DFT results

1. AsTaS₄ in Cmmm, No. 65: PW91 electronic density of states near the Fermi level (within about 0.2 eV) 0.234 states/eV per atom